compound; case; theory; Wiberg bond order from In to the ligand's phenolic O; lowest In–OH2 Wiberg bond index; maximum In–OH₂ Wiberg bond index
aqueous-phase [In(C6H4O2)(H2O)4]+; "octahedral, singlet, ligand bound by 2 phenolic O; ligand, in any protonation state: catecholate"; ωB97M-V/SMD//B3LYP-D4 with no outer waters; 0.47; 0.27; 0.30